DFT results

According to PBEsol+D3(BJ), a neutral N monovacancy in Li₄N₂Zn in R3̄m (28-atom supercell) (remark: doubtful) has a net μ_spin per cell of 0.124 Bohr magnetons and a maximum local spin moment of 0.014 Bohr magnetons.

According to PET-OMat-S (machine-learned potential), the (010) surface of GaPt₂Zr₂ in C2/c (t_film = 8.4 Å) has a surface formation energy of 1.54 J m-2.

According to HSE06 hybrid DFT, Cd₂Hg₂MgTe₅ in Cm has a calculated largest energy gap near the Fermi level of 1.110 eV and a calculated energy gap between occupied and unoccupied states of 1.110 eV.

At the HSE06 hybrid DFT level, the (112̄0) surface of AuGeHf₄N₂ in P6̄m2 (t_film = 6.4 Å) shows a calculated electronic band gap of 0.00 eV.

According to vdW-DF-C09, Mg₃Rh₄Ti in R3̄m has an average DOS within approximately ±0.2 eV of the Fermi level of 0.412 states/eV per atom.

According to HSE06 hybrid DFT, a slab model of the (101) surface of GaPt₃ (about 9 Å thick, with palladium in place of the outermost platinum) has a calculated electronic band gap of 0.00 eV.

At the HSE06 hybrid DFT level, a slab model of the (100) surface of C₅Ta₄W (approx. thickness: 14 Å, orientation: {211} (parent cubic basis), substitution: V for outermost Ta) shows a calculated electronic band gap of 0.00 eV.

At the DFT (PBEsol) level, Ba₂Ga₄Pd₃Sn in C222 shows a lattice parameter along the a axis of 6.283 Å, a b-axis lattice constant of 6.327 Å and a lattice constant c of 10.84 Å.

According to HSE06 hybrid DFT, KO₃Ta in Pm3̄m has an isotropic aggregate VP of 7.523 km s⁻¹, a S-wave velocity of the polycrystalline material of 4.429 km s⁻¹ and a Debye temperature from elastic constants of 626.6 K. Experiment gives it a Debye temperature of 311 K (single crystal).

According to HSE06 hybrid DFT, a neutral N interstitial in AlAu₃Pd in C2/m (30-atom supercell, elemental reference states) (remark: doubtful: it includes the strain energy of another functional's geometry) has a formation energy of 2.06 eV.

At the r2SCAN meta-GGA level, the (101̄0) surface of Ba₂CuPtZn₆ in R3̄m (t_film = 7.6 Å) shows an electron work function of 2.91 eV.

At the r2SCAN meta-GGA level, substitutional Si on the Fe site (next to 8 Fe) in D03 Fe₃Ga (x_Si = 4.17%) shows an average DOS within approximately ±0.4 eV of the Fermi level of 0.735 states/eV per atom, a spin polarization around the Fermi energy of -50.16 %, a net μ_spin per cell of 53.8 Bohr magnetons and a maximum local spin moment of 2.594 Bohr magnetons.

According to DFT (PBEsol), the (112̄0) surface of Co₃Cu₂Ni in P6̄m2 (t_film = 6.2 Å) has a total magnetic moment per atom of 0.94 μB per atom.

At the DFT (PBEsol) level, the (100) surface of Ge₂Pd₇Sn in I4/mmm (t_film = 6.0 Å) shows an average DOS within approximately ±0.2 eV of the Fermi level of 0.350 states/eV per atom.

At the r2SCAN meta-GGA level, the (100) surface of Mo₆Nb₂W in C2/m (t_film = 6.1 Å) shows a surface formation energy of 3.31 J m-2.

At the r2SCAN meta-GGA level, substitutional Cl on the F site (next to 1 Ca and 2 V) in CaF₄V in I4₁md (substitution level 1/16) shows a net μ_spin per cell of 12 Bohr magnetons and a maximum local spin moment of 2.444 Bohr magnetons.

At the rev-vdW-DF2 level, Bi₄LaLu₃O₄S₈ in I4mm shows a calculated electronic band gap of 0.77 eV.

At the TM level, substitutional Er on the Ce site in CeMnNi₄ in F4̄3m (substitution level 1/4) shows an average DOS within approximately ±0.4 eV of the Fermi level of 0.964 states/eV per atom, a spin polarization around the Fermi energy of -41.86 %, a net μ_spin per cell of 22.95 Bohr magnetons and a maximum local spin moment of 3.827 Bohr magnetons.

At the HSE06 hybrid DFT level, substitutional Hg on the Cu site in AlCdCuTe₃ in Cm (substitution level 1/6) (remark: doubtful: it includes the strain energy of another functional's geometry) shows a substitution energy E_sub of 1.46 eV.

At the PET-OMat-S (machine-learned potential) level, the (110) surface of Mg5Rh4In in P4/mmm (8.8 Å film) shows a surface formation energy of 1.24 J m-2.

At the HSE06 hybrid DFT level, a neutral Ar interstitial in LiAgCl2 in P-4m2 (32-atom cell) shows a largest atomic shift in the host crystal of 1.748 Å.

At the HSE06 hybrid DFT level, the (100) surface of H₂KN in P2₁2₁2 (t_film = 9.2 Å) shows a calculated minimum direct energy gap of 3.077 eV.

According to SCAN+rVV10, substitutional Sc on the Zr site (next to 6 S) in Hf₃S₆Se₄Zr₂ in P3m1 (substitution level 1/6) (remark: doubtful) has a net μ_spin per cell of 0.172 Bohr magnetons and a maximum local spin moment of 0.015 Bohr magnetons.

At the HISS level, the (010) surface of CdLiRbS₂ in C2/m (t_film = 4.2 Å) shows a calculated minimum direct energy gap of 3.752 eV.

According to r²SCAN+rVV10, AsCaCoFO₄ in C2/c has a maximum local spin moment of 2.637 Bohr magnetons.

At the HISS level, the (001) surface of Mo₆VW₅ in Immm (t_film = 13.3 Å) shows a calculated electronic band gap of 0.00 eV.

At the HSE06 hybrid DFT level, Cs₂PbSe₆Sn in P1 (remark: doubtful: it relaxed to a cell whose proportions differ from the given one's by over 8%) shows a calculated electronic band gap of 1.43 eV.

According to DFT (PBEsol), the (100) surface of AgCl₅K₄ in I4 (t_film = 9.5 Å) has an ionization energy of 4.98 eV.

According to DD-RSH-CAM, a neutral Cd vacancy in Cs2Cd2SPo2 in C2/m (28-atom cell) (remark: doubtful) has a calculated largest energy gap near the Fermi level of 1.300 eV, a net μ_spin per cell of 0.000 Bohr magnetons and a maximum local spin moment of 0.088 Bohr magnetons.

According to vdW-DF2, WRhPt in I4mm (remark: doubtful: it includes the strain energy of another functional's geometry) has an E_form of -0.10 eV atom⁻¹.

According to DFT (PBEsol), the (010) surface of Au₉Sn in C2/m (t_film = 4.2 Å) has an electron work function of 5.05 eV.

According to DFT-LDA, Al₅In in P4/mmm has an average DOS within approximately ±0.2 eV of the Fermi level of 0.440 states/eV per atom.